DFT-HSE06 gives Zr substituting for Ti (12-fold site) in Ti6Ga2P (P-62m) (1 in 18) a density of states N(E) averaged over approximately EF ± 0.4 eV of 0.612 states/eV per atom.
DFT-r2SCAN predicts that Ba replacing Cs (Ba_{Cs}) in CsCaHF2 (P4/mmm, no. 123) (1 out of 8) (remark: doubtful) has a total magnetic moment per cell of 0.406 μB and a max. atomic spin moment ms of 0.042 μB.
DFT-HSE06 predicts that the (110) face of MgAgSn (F-43m, no. 216) (9.1 Å thick film) has a density of states N(E) averaged over approximately EF ± 0.2 eV of 0.497 states/eV per atom.
HSE12 predicts that Pd replacing Pt (Pd_{Pt}) (next to 8 Pt and 4 Y) in YMnPt6 (P4/mmm, no. 123) (1 out of 24) has a density of states N(E) averaged over approximately EF ± 0.4 eV of 0.400 states/eV per atom, a spin polarization ratio near the Fermi energy of -9.72 %, a total magnetic moment per cell of 24.16 μB and a max. atomic spin moment ms of 4.447 μB.
DFT-HSE06 gives the (110) surface of Ti3NbRu4 (P4/mmm) (8.7 Å film) a work function φ of 4.59 eV.
MACE-MPA-0 (machine-learned potential) predicts that Sb substituting for Te (next to 2 Cd and 2 Hg) in Cd3HgSe2Te2 (Cm) (1 in 8) has an energy of substitution of 0.99 eV.
DFT-HSE06 predicts that a neutral Ga interstitial (Ga_{i}) in Ca3Ga2Ge2 (Immm, no. 71) (35-atom cell, μi = μi(pure element)) (remark: doubtful: it includes the strain energy of another functional's geometry) has an E_form of 1.77 eV.
DFT-r2SCAN predicts that the (110) face of ordered Mg0.2Zn0.8Rh (P4/mmm, no. 123) (4.2 Å thick film) has a calculated Eg of 0.00 eV.
DFT-r2SCAN predicts that a neutral Ir-on-Sn antisite (site 2 of 3) in Sr2Ir3AgSn4 (P-4m2) (30-atom cell, from the pure elements) has an E_form of 1.62 eV.
DFT-PBEsol gives P substituting for N in Na5MoNO4 (Cmcm) (1 in 4) an energy of substitution of 0.83 eV.
DFT (LDA) gives the (10-10) face of Hf2VC3 (P-3m1, no. 164) (8.2 Å thick film) a work function φ of 3.56 eV.
HISS predicts that the (100) face of FrLiMgTe2 (I-4m2, no. 119) (11.5 Å thick film) (remark: doubtful: the cells may differ in a second way, such as a distortion that only some of them made, so their differences needn't come from the stated change) has a calculated Eg of 2.45 eV.
DFT-r2SCAN gives the (11-20) surface of InSnBr3 (R3c) (8.0 Å film) an electron affinity χ of 3.26 eV.
DFT-PBEsol gives a neutral vacancy on the Sb sublattice (V_{Sb}) in K2LiSb (Cmcm, no. 63) (32 atoms/cell) (remark: doubtful: the moment doesn't fit the electron count, so bands are partly filled on this k-mesh) a total magnetic moment per cell of 0.501 μB and a max. atomic spin moment ms of 0.016 μB.
GW (G₀W₀@r2SCAN) predicts that a neutral As interstitial (As_{i}) in AsNbO4 (P2_1, no. 4) (24 atoms/cell) has a calculated maximum bandgap in the neighbourhood of the Fermi energy of 2.038 eV and a calculated highest occupied to lowest unoccupied eigenvalue gap of 2.038 eV.
DFT-HSE06 predicts that a neutral N interstitial defect (N_{i}) in CaPtP (P2_13, no. 198) (24-atom cell, μi = μi(pure element)) (remark: doubtful: it includes the strain energy of another functional's geometry) has an E_form of 1.04 eV.